We ran rev-vdW-DF2 on the (0001) hcp La surface in #194 (film thickness 6.0 Å) (remark: doubtful: it includes the strain energy of another functional's geometry) and found that its surface energy γ is 0.75 J/m2.